Sc_Al–Sc_Al pair at the 180° (101̄0) domain wall in wurtzite AlN, IDB* zigzag boundary, defect charge q = 0, at (0.333, 0.667, 0) and (-0.333, 0.333, -0.5) in units of the non-polar parent's lattice vectors, sheet density of one defect per 93 Å², wall translated with a flat profile by LDA on r2SCAN+rVV10 geometries (remark: not checked against measurements) => maximum cumulative energy rise as the domain wall passes the defect, easier direction 3.151 eV, ΔE_barrier for the DW to pass the defect, overall, harder direction 3.190 eV, energy barrier for moving the defect-free domain wall over the same wall area 2.976 eV